First-principles data

Q: What does r²SCAN give for YAl5N6 [P2/m]?
A: The avg. distance from Al to its 6 NNs is 2.082 Å.

Q: What does HSE06@PBE give for a thin (10-10)-oriented layer of gallium mononitride (GaN) (about 8 Å thick, with indium in place of the outermost gallium)?
A: The theoretical energy gap is 1.28 eV.

Q: What does PBE+D4 give for SrCu2Ga [R-3m]?
A: The electronic density of states near the Fermi level (within about 0.2 eV) is 0.480 states/eV per atom and the average Fermi velocity is 6.253 10⁵ m/s.

Task: estimate the PBE result for the (001) face of Sc2Pt [Pnma, no. 62] (film thickness 4.1 Å).
Answer: electronic density of states near the Fermi level (within about 0.4 eV) 0.950 states/eV per atom

Task: estimate the PW91 result for the (10-10) face of Al2InGa3Sb6 [P31m, no. 157] (film thickness 6.6 Å).
Answer: E_vac − E_VBM 4.85 eV

Task: estimate the PW91 result for the (110) face of Fe2RhCo [P4/mmm, no. 123] (film thickness 4.1 Å) (remark: doubtful: it includes the strain energy of another functional's geometry).
Answer: specific surface energy 2.23 J/m^2

Q: What does r²SCAN+rVV10 give for a V_Te^{0} center (site 5 of 5) in Mo4S2SeTe5 [Pm, no. 6] (cell size N_atoms = 24)?
A: The theoretical energy gap between occupied and unoccupied states is 0.076 eV.

Task: estimate the MACE-MPA-0 (machine-learned potential) result for Co2B [I4/mcm].
Answer: formation energy per atom -0.26 eV/atom